DFT results

Formula & Case & Method & Remark & ZPE correction to the forward barrier (H) [eV] & Zero-point energy of the transition state minus that of the reactant state, with deuterium [eV] & Zero-point shift of the backward barrier, protium [eV] & ZPE(transition state) − ZPE(final state) for deuterium [eV] & ΔZPE of reaction for H [eV] & ZPE correction to ΔE$_{rxn}$ with D in place of H [eV] \\
\hline
N dangling bond (back-bonded to two Si) near the nitrided SiO$_2$/Si(001) interface & 1.9 Å into the amorphous SiO2 from interface 2, total charge +1, reaction: N-H + H on an anion → bare N + H2 & DFT (r2SCAN) & one path at one site in one model; only H's modes are counted; not checked against measurements & -0.360 & -0.255 & -0.060 & -0.042 & -0.301 & -0.213 \\
an O vacancy near the interface of amorphous ZrO2 on amorphous Al2O3 & 0.1 Å into the amorphous Al2O3 from interface 1, total charge +1, reaction: H in the O vacancy → the vacancy + H on a nearby anion & DFT (r2SCAN) & one path at one site in one model; an end point may not be fully relaxed; the reactants have a lower arrangement; only H's modes are counted; not checked against measurements & -0.061 & -0.043 & -0.167 & -0.118 & 0.107 & 0.075 \\
regular Si-N bond near the interface of nitrided SiO2 on 4H-SiC(11-20) & 0.8 Å into the 4H-SiC from interface 1, total charge 0, reaction: among the atoms of Si-N + H2O, a step that breaks Si-O and O-H and forms Si-O, Si-O and N-H & DFT (r2SCAN) & one path at one site in one model; a more direct path may be much lower; only H's modes are counted; not checked against measurements & -0.136 & -0.096 & -0.126 & -0.089 & -0.009 & -0.007 \\
host O atom near the interface of a-HfO$_2$ on a-InGa$_3$Zn$_2$O$_8$ & 0.2 Å into the amorphous HfO2 from interface 1, total charge +1, reaction: O-H → H on another O, sought towards the channel's middle & DFT (r2SCAN) & one path at one site in one model; only H's modes are counted; not checked against measurements & -0.137 & -0.097 & -0.142 & -0.100 & 0.005 & 0.004 \\
host O atom near the interface of a-Al$_2$O$_3$ on a-InGaZn$_4$O$_7$ & 2.2 Å into the amorphous InGaZn4O7 from interface 1, total charge +1, reaction: O-H → H on another O, sought towards the channel's middle & DFT (r2SCAN) & one path at one site in one model; only H's modes are counted; not checked against measurements & -0.145 & -0.102 & -0.144 & -0.102 & -0.001 & -0.001 \\
threefold-coordinated Ga atom with one dangling bond and three N neighbours, near the interface between Si$_3$N$_4$ and the polar faces of GaN & 0.6 Å into the GaN from interface 1, the Ga face, (0001), of GaN against Si3N4, total charge 0, reaction: Ga-H + H′2 → Ga-H′ + HH′ & DFT (r2SCAN) & one path at one site in one model; only H's modes are counted; not checked against measurements & -0.065 & -0.046 & -0.064 & -0.046 & 0.000 & 0.000 \\
near-interfacial V_O in an amorphous Al$_2$O$_3$/InGaZnO$_4$ bilayer, both layers amorphous & 2.0 Å into the amorphous Al2O3 from interface 2, total charge +1, reaction: H in the O vacancy → the vacancy + H on a nearby anion & DFT (r2SCAN) & one path at one site in one model; an end point may not be fully relaxed; only H's modes are counted; not checked against measurements & -0.041 & -0.029 & -0.158 & -0.111 & 0.116 & 0.082 \\
regular Al-O bond near the interface of Al2O3 on cation-terminated In0.5Ga0.5As(001) & 1.3 Å into the amorphous Al2O3 from interface 1, the upper cation-terminated (001) face of In0.5Ga0.5As against Al2O3, total charge 0, reaction: Al-O + H2O → Al-OH + H-O & DFT (r2SCAN) & one path at one site in one model; the bonds that change differ from those named; an end point may not be fully relaxed; may include a change elsewhere in the stack; the path dips below its start; only H's modes are counted; not checked against measurements & -0.144 & -0.102 & -0.127 & -0.090 & -0.017 & -0.012 \\